Q: What does DFT-r2SCAN give for BaCaLi4Pt4 in No. 123?
A: The magnetization M is 0.00 μB per atom.

Q: What does r²SCAN+rVV10 give for BeMgSe2 in No. 122?
A: The magnetization M is 0.00 μB per atom.

Task: estimate the r²SCAN+rVV10 result for BaHISe in No. 62.
Answer: magnetization M 0.00 μB per atom

Q: What does DFT-r2SCAN give for F3NaPb in No. 173?
A: The magnetization M is 0.00 μB per atom.

Q: What does DFT-r2SCAN give for VTcBC in Cmcm?
A: The magnetization M is 0.00 μB per atom.

Q: What does DFT-r2SCAN give for In2Se3 in No. 11?
A: The magnetization M is 0.00 μB per atom.

Task: estimate the r²SCAN+rVV10 result for RbHSe in Pmc21.
Answer: magnetization M 0.00 μB per atom

Task: estimate the DFT-r2SCAN result for In2MgSe4 in No. 166.
Answer: magnetization M 0.00 μB per atom